Calculated properties

We ran HSE06 on monoclinic SrZnSb in C2/m and found that its avg. NN distance at the Sb site (3 neighbors) is 2.861 Å.